PbPd2O3 (lead palladium oxide) (Cmmm)
functional: DFT-r2SCAN
density of states N(E) averaged over approximately EF ± 0.2 eV: 0.534 states/eV per atom

CdCuO2 (cadmium copper oxide) (P3m1), under uniaxial strain of +0.8% in the [0001] direction
functional: DFT (LDA)
density of states N(E) averaged over approximately EF ± 0.2 eV: 0.728 states/eV per atom
highest spin moment of any atom: 0.002 Bohr magnetons

TaNbC2 (R-3m)
functional: DFT-PBEsol
density of states N(E) averaged over approximately EF ± 0.2 eV: 0.340 states/eV per atom
average band velocity magnitude at EF: 7.467 10⁵ m/s
VRH shear modulus G: 221.1 GPa
modulus of elasticity (Hill average): 542.8 GPa
C11: 611.5 GPa
C12: 172.5 GPa

intermetallic FeCoGa2 (P4/mmm), under uniaxial strain of -1.2% in the [110] direction
functional: DFT-PBE
density of states N(E) averaged over approximately EF ± 0.2 eV: 0.725 states/eV per atom
average band velocity magnitude at EF: 2.708 10⁵ m/s
spin polarisation of the electronic states near the Fermi level: -56.33 %
highest spin moment of any atom: 0.584 Bohr magnetons

MoReTe4 (molybdenum rhenium telluride) (P-6m2), pressurized to 1.5 GPa
functional: PBE+D3(BJ)
density of states N(E) averaged over approximately EF ± 0.2 eV: 0.588 states/eV per atom
spin polarisation of the electronic states near the Fermi level: 11.82 %
highest spin moment of any atom: 0.244 Bohr magnetons

Sn2InN (tin indium nitride) (P63/mmc)
functional: LAK
density of states N(E) averaged over approximately EF ± 0.2 eV: 0.316 states/eV per atom

Zr2InC MAX phase (P63/mmc)
functional: DFT-PBE
density of states N(E) averaged over approximately EF ± 0.2 eV: 0.284 states/eV per atom

zirconium(IV) telluride (P-3m1)
functional: DFT-PBEsol
density of states N(E) averaged over approximately EF ± 0.2 eV: 0.342 states/eV per atom
average band velocity magnitude at EF: 5.412 10⁵ m/s

intermetallic MoAl2 (P4/mmm), ε_biax = +0.75% in the (001) plane
functional: DFT-r2SCAN
density of states N(E) averaged over approximately EF ± 0.2 eV: 0.458 states/eV per atom
average band velocity magnitude at EF: 4.362 10⁵ m/s
E_strain: 1.374 meV/atom
mean in-plane stress σ∥ (positive = tensile): 1.520 GPa

SnHgSeTe (Pmm2), under uniaxial strain of +1.5% in the [010] direction
functional: PBE+SOC
density of states N(E) averaged over approximately EF ± 0.2 eV: 0.181 states/eV per atom
average band velocity magnitude at EF: 6.198 10⁵ m/s
E_strain: 1.838 meV/atom
uniaxial stress (tension positive): 1.260 GPa

AuHgPbSb2 (gold mercury lead antimonide) (Cm)
functional: DFT (LDA)
density of states N(E) averaged over approximately EF ± 0.2 eV: 0.386 states/eV per atom

BeNi (Pm-3m)
functional: DFT-PBE
density of states N(E) averaged over approximately EF ± 0.2 eV: 0.486 states/eV per atom
average band velocity magnitude at EF: 4.277 10⁵ m/s

TiSnN2 (R-3m), at 7.5 GPa
functional: AM05
density of states N(E) averaged over approximately EF ± 0.2 eV: 0.179 states/eV per atom
average band velocity magnitude at EF: 2.859 10⁵ m/s

intermetallic Ag4InBi (P-6m2)
functional: SCAN
density of states N(E) averaged over approximately EF ± 0.2 eV: 0.278 states/eV per atom

intermetallic TaNi3Cu3Ga (Pmmm)
functional: DFT-PBE
density of states N(E) averaged over approximately EF ± 0.2 eV: 0.988 states/eV per atom

Li2ScTaS4 (lithium scandium tantalum sulfide) (P2/m), under uniaxial strain of +3% in the [010] direction
functional: DFT-PBEsol
density of states N(E) averaged over approximately EF ± 0.2 eV: 0.372 states/eV per atom